Calculated properties

substitutional C on the Te sublattice next to an adjacent V_Te in the same Te sublayer of unsupported monolayer 2H-MoTe2 was studied in r²SCAN+rVV10 + spin-orbit coupling (remark: such values missed their lab check), where its transition level above valence band (+1/0) equals -0.25 eV, its transition level below conduction band (+1/0) equals 1.29 eV, its transition level relative to the vacuum level (+1/0) equals -5.20 eV, its transition level above valence band (0/-1) equals 0.66 eV, its transition level below conduction band (0/-1) equals 0.37 eV and its transition level relative to the vacuum level (0/-1) equals -4.28 eV. Within r²SCAN with semicore states, an O atom (bonded to 1 In and 2 Ga at 1.81 to 2.14 Å) in amorphous In-Ga oxide (In:Ga = 1:1) (defect-free, quenched sample 5) (remark: such values missed their lab check; a learned potential made the glass) is found to have a quadrupole coupling C_Q of ¹⁷O of 4.97 MHz. A Zr atom (bonded to 4 Cl, and to 3 F of the surface) of intact adsorbed ZrCl4 on F-terminated m-HfO2(-111) (18.3 F nm⁻²) (θ = 0.76 nm⁻²) was studied in HSE06 ΔSCF on r²SCAN+rVV10 geometries (remark: its lab check passed, but had no case like this; the surface is metastable, as it has a lower form; partly dissociated, with a bond stretched by over 18%; its calibration, in a metal, may not carry over; less sure for a transition metal in a compound), where its core-level Zr 3d5/2 binding energy (from the vacuum level of the adsorbate-free surface, calibrated to one measured line) equals 188.92 eV. the pre-reaction complex of the gas-phase ligand exchange RhHF5 + AlH3 → RhH2F4 + AlH2F (spin quartet) was studied in ωB97X-D3(BJ), where its Al-F distance (bond that the reaction forms) equals 1.77 Å and its Al-F Mayer bond order (bond that the reaction forms) equals 0.69. Within HSE06 on r²SCAN geometries, an H atom (neighbours Zn at 1.67 Å (which has 3 O), In at 2.14 Å (5 O); nearest O at 2.39 and 2.71 Å) at an O vacancy with one H 2.0 Å away (charge 0; as H on metal; the missing O was bonded to 3 In and 1 Zn; the metals nearest to the vacant site are In at 1.9 Å, Ga at 1.9 Å, In at 2.5 Å, In at 3.0 Å and Zn at 3.0 Å) in amorphous In-Ga-Zn oxide (In:Ga:Zn = 4:1:1) (remark: a learned potential made the glass; the structure isn't a minimum in HSE06; it may ionize in a larger cell; this form is never the stable one in HSE06) is found to have a net s spin on the atom (in its PAW sphere) of 0.022 electrons. Within rev-vdW-DF2, Re_4 cluster on hydroxylated α-Al2O3(0001) with 15.3 bridging OH groups per nm² (without surface reaction) (remark: the same calculation in r2SCAN+rVV10 missed its lab check; the flat form isn't level) is found to have an energy of the heaped or upright form less the flat-lying form of -0.24 eV. An H atom (neighbours Zn at 1.58 Å (which has 2 O), Ga at 1.85 Å (4 O); nearest O at 2.48 and 2.56 Å) at an O vacancy with one H 2.4 Å away (charge 0; as H on metal; the missing O was bonded to 1 Ga and 3 Zn; the metals nearest to the vacant site are Ga at 1.7 Å, Zn at 2.1 Å, Zn at 2.1 Å, Zn at 2.5 Å and Ga at 3.2 Å) in Ga-Zn-O in the amorphous phase (Ga:Zn at. ratio 1:5) was studied in DFT (r2SCAN) (remark: not checked against measurements; a learned potential made the glass; this form is never the stable one in HSE06), where its isotropic ¹H hyperfine coupling equals 43.7 MHz, its principal ¹H hyperfine value (smallest in size) equals 41.4 MHz, its principal ¹H hyperfine value (middle in size) equals 43.2 MHz and its principal ¹H hyperfine value (largest in size) equals 46.4 MHz. Tc on C's site in C in Fd-3m (charge 0, spin 1/2, about D2d symmetry, nucleus: C with 4 C at 1.50 to 1.56 Å, 2.59 Å from the atom with the most spin, mean of 8 alike) was studied in PBEsol on HSE06 geometries, where its isotropic ¹³C hyperfine coupling a equals 9.00 MHz, its axial ¹³C hyperfine coupling b (A∥ = a + 2b) equals 1.42 MHz and its net spin on the atom (in its Voronoi cell) equals 0.007 electrons. the elementary step cyclo[CH2CH2CHCHCH]* → c-C5H6* + H* on the aluminum-terminated Ni2Al3(10-11) surface was studied in harmonic transition-state theory on optB88-vdW//rev-vdW-DF2 (remark: the same calculation in rev-vdW-DF2 missed its lab check on barriers), where its log10 of the forward rate constant in s⁻¹ (200 °C) equals 2.7, its log10 of the forward rate constant in s⁻¹ (300 °C) equals 4.6, its log10 of the forward rate constant in s⁻¹ (400 °C) equals 5.9 and its log10 of the backward rate constant in s⁻¹ (300 °C, per site at unit coverages) equals 3.3. cleavage of the Si-C bond in SiF3-CH2NH2 by aqueous HF2⁻, a cluster model for as-deposited and plasma-treated low-k dielectrics (with 3 extra explicit water molecules and 1 M etchant, via an associative route) was studied in ωB97M-V/SMD//B3LYP-D4 (remark: this method missed its lab check; no saddle was found, so a constrained structure stands in for it), where its Gibbs energy of the first transition state relative to the separated reactants (Si-F forms, 25 °C) equals 12.4 kJ/mol. An ordered monolayer of the carboxylic acid C11H5F17O2 (R-COOH → RCOO* + ½ H2, R = 1H,1H,2H,2H-perfluorodecyl) on bare Rh(111) (2.3 molecules per nm², 1 per cell) was studied in rev-vdW-DF2 (remark: this kind of calculation missed its lab check; such tilts were far too large), where its tilt of the tails from the surface normal equals 56 degrees. The etch step (*Si)(*SiH)2Si(NH2) + H2O(g) → (*Si)(*SiH)Si(NH2)(OH) + *SiH2 (H2O breaking the Si-Si chain bond) on Si(110):H (1 H per top Si) (1.25 nm² surface cell) was studied in r²SCAN+rVV10, where its change in the cell's outward dipole (at the transition state, from the surface before the step) equals 0.06 e Å, its Hirshfeld charge of the reacting O atom (at the transition state) equals -0.24 e, its Hirshfeld charge of the reacting H atom (at the transition state) equals 0.01 e and its change in the cell's outward dipole (with the products adsorbed, from the surface before the step) equals 0.17 e Å. Within dielectric-dependent r²SCAN hybrid on r²SCAN geometries, interstitial nickel at an a-type threading edge dislocation (TED) in SiC (silicon carbide) in P6_3mc, #186 (4H, Burgers vector b = 1/3⟨11-20⟩, dislocation line ∥ [0001], (1-100) glide plane, most stable core found, one defect every 10.1 Å along the dislocation) (remark: the same calculation in r2SCAN missed its lab check in Si; the clean core has a lower form, which was corrected for; may not be converged with the cell's size; a better reconstructed core would probably bind less) is found to have a binding energy to the dislocation (positive if they attract, charge 0) of 6.57 eV. Within RPBE//r²SCAN+rVV10, the etch step (*Ge)(*Si)GeF2 + HF(g) → (*Ge)GeF3 + *SiH (HF breaking the Ge-Si back bond; once the site has reacted with 1 F2) on F-covered Si0.5Ge0.5(100) surface (2×1, 1 F on each dimer atom) (Ge site (starting bonds F 1.72, F 1.78, Si 2.40, Ge 2.43 Å) whose 2.40 Å bond is broken, cell area 1.22 nm²) (remark: not checked against measurements; one random arrangement of the alloy) is found to have an adsorption energy before reaction (negative if bound) of -0.03 eV and a reaction energy (from the separated reactants to the product) of 0.14 eV. Within PBEsol ΔSCF on r²SCAN geometries, the C_O–Ga_Hf pair in ordered Hf0.5Zr0.5O2 in Pc, #7 (polar orthorhombic phase, Hf and Zr in alternate (001) planes, charge -3, on the O site with 2 Hf at 2.12 to 2.24 Å and 2 Zr at 2.15 to 2.26 Å, atom: C with 1 Ga at 1.94 Å, 2 Zr at 2.15 to 2.19 Å and 1 Hf at 2.18 Å, part of the defect) (remark: such values missed their lab check) is found to have a core-level C 1s binding-energy shift (relative to C on O's site at charge -2) of 0.24 eV. Within hybrid DFT (HSE06), a near-interface O vacancy with 2 N substituted for 2 O beside it, for amorphous Al2O3 on amorphous SiO2 (distance from interface 1 into the amorphous Al2O3: 1.2 Å) (remark: one site in one model; the glass itself may hold the carrier; this method missed its lab check) is found to have a transition level above valence band of amorphous Al2O3 (+3/+2) of 0.09 eV. IrO–cyclooctadiene bond scission, IrO(cod)* → IrO* + cod*, on the (100) surface of iridium (cod: 1,5-cyclooctadiene) was studied in optB88-vdW//rev-vdW-DF2 (remark: this method puts whole depositions too far uphill), where its reaction energy (each species adsorbed separately) equals -0.81 eV. An O atom (bonded to C, and to In of the surface) of intact adsorbed acetic acid on adsorbate-free In2O3(111) in the bixbyite structure (θ = 0.56 nm⁻²) was studied in r²SCAN on r²SCAN+rVV10 geometries (remark: at best metastable, as a reacted form is lower), where its Bader charge of O (ground state) equals -1.23 e, its Bader charge of O (with the core hole, counting its charge) equals -0.72 e and its adsorbate's gain of Bader electrons with the core hole (which overstates the charge transfer) equals 0.35. Within rev-vdW-DF2, SiH3N(C(CH3)(NCH(CH3)2))(CH(CH3)2)* decomposition to SiH3* and iPr-amd* on CoSi(100) with Co/Si termination (iPr-amd: N,N'-diisopropylacetamidinate) (remark: this method missed its lab check; a lower, chelated state may have been missed; a lower path, on which other bonds change too, may exist; it probably has a faster way to split) is found to have an activation barrier from the adsorbed reactant of 1.68 eV. a parallel bilayer of CdI2-type ZnBr2 on ZrSe2 sliding from AbC AbC to AbC BcA stacking (registry given bottom first, anions in caps, strained to a shared lattice constant a) was studied in HSE06-D3(BJ) on r²SCAN+rVV10 geometries (remark: not checked against measurements), where its change in the electrostatic potential step (vacuum above minus below) equals -39.2 mV and its switchable 2D polarization (half the magnitude of the change in the vertical dipole per area) equals 0.173 pC/m. Re on Nb's site in amorphous NbN (mean over sites) was studied in DFT (r2SCAN) (remark: a learned potential made the glass), where its Bader charge of Re equals 0.85 e, its Bader volume of Re equals 15.2 Å³, its magnetic moment of Re equals 0 μB and its distance from Re to its nearest atom equals 2.07 Å. aniline adsorbed on AlN(10-10), with one F on each top Al and one H on each top N (molecular adsorption, coverage 1.08 nm⁻²) was studied in r²SCAN+rVV10, where its net Bader charge on the adsorbate equals 0.08 e and its vacuum level shift on adsorption equals -0.56 eV. Within r²SCAN (VASP), the Al vacancy at the (111) coherent twin boundary in Al3Sc (scandium trialuminide) in Pm-3m, #221 (mirror twin, relative to the corresponding bulk site) (remark: not checked against measurements) is found to have a site energy (0.0 Å from the fault's middle, beside 8 Al and 4 Sc) of -0.136 eV, a site energy (2.3 Å from the fault's middle, beside 8 Al and 4 Sc) of 0.045 eV and a site energy (4.7 Å from the fault's middle, beside 8 Al and 4 Sc) of 0.022 eV. Within rev-vdW-DF2, an ordered monolayer of the thiol C6H6S (R-SH → RS* + H*, R = phenyl, H* on a surface anion) on clean MgO(100) surface (molecular coverage 3.25 nm⁻², 2 per periodic cell) (remark: this kind of calculation missed its lab check; protons moved, so the layer isn't quite the equation's product) is found to have a monolayer thickness (from the uncoated surface's top atom to the molecules', not counting H) of 5.2 Å. Ta(NtBu)(NEt2)3 adsorbed on bare Ti(0001) (coverage 0.64 per nm², intact) was studied in rev-vdW-DF2 (remark: at best metastable, as a reacted form is lower in r2SCAN+rVV10), where its shortest bond from adsorbate Ta to surface Ti equals 2.77 Å. One impact of a neutral 50 eV Ar atom on clean Cu(111) surface (approach at 75° from perpendicular, extrapolated incoming path passing two first-layer Cu atoms at 1.68 and 0.98 Å, target temperature 0 K) was studied in r²SCAN molecular dynamics (remark: the error in the total energy is over a tenth of the energy lost; one trajectory, not a mean), where its kinetic energy of the atoms that stay (at the run's end, after 210 fs) equals 0.69 eV, its gain in potential energy (at the run's end, after 210 fs) equals 0.67 eV and its energy carried off by the damping that stands for the surrounding solid (at the run's end, after 210 fs) equals 0.58 eV. Within r²SCAN molecular dynamics, one impact of a neutral 25 eV Ar atom on α-quartz SiO2(0001) bearing 9.7 nm⁻² geminal silanols, OH-to-Cl exchanged at 6.3 nm⁻² (normal incidence, aimed 0.1 Å from the highest Si atom, on a line passing 1.97 Å from Cl 2.7 Å above the top and 1.32 Å from H 1.7 Å above the top, slab at 0 K) (remark: the total energy wasn't well conserved; one trajectory, not a mean) is found to have a greatest recoil energy of any of the slab's Si atoms of 1.68 eV, a greatest recoil energy of any of the slab's O atoms of 3.18 eV, a greatest recoil energy of any of the slab's Cl atoms of 14.45 eV and a greatest recoil energy of any of the slab's H atoms of 0.34 eV. An In atom (bonded to 6 O at 2.14 to 2.30 Å) in In-Zn-O in the amorphous phase (In:Zn at. ratio 1:5) (undefected host, quenched structure no. 4) was studied in LAK on r²SCAN geometries (remark: such values missed their lab check, which had only other elements; a learned potential made the glass), where its quadrupole coupling C_Q of ¹¹⁵In equals -87 MHz. Within HSE06-D3(BJ)//r²SCAN+rVV10, the reaction Cd* + F* + Zn(C2H5)2(g) → Cd(C2H5)* + ZnF(C2H5)(g) at a top Cd atom (originally bonded to 7 F) on CdF2 (111) surface (1.50 nm² surface cell) (remark: not checked against measurements; a state may be metastable) is found to have a reaction energy of the ligand's uptake of 0.73 eV. Within ωB97X-D3(BJ), gaseous AsCl2(hmds)⁺ (doublet, cation of: (bis(trimethylsilyl)amino)dichloroarsine) is found to have a shortest As-Cl distance (center to ligand) of 2.135 Å, a longest As-Cl distance (center to ligand) of 2.152 Å, a As-N distance of 1.887 Å, a Cl-As-Cl angle of 99 degrees, a smallest Cl-As-N angle of 93 degrees and a largest Cl-As-N angle of 103 degrees. Ca migration by the vacancy mechanism in ZrSi2 in Cmcm (on Si's site, paired with a vacancy of Si, axes c < a < b) was studied in optB86b-vdW on r²SCAN geometries (remark: not checked against measurements), where its solute-vacancy binding energy (positive if they attract) equals 1.01 eV. gaseous ZnMe(hmds) (name: (bis(trimethylsilyl)amido)(methyl)zinc) was studied in G0W0@ωB97X-D3(BJ)//ωB97X-D3(BJ), where its binding energy of occupied level 1 (counted from the highest, with levels of like energy grouped) equals 8.8 eV.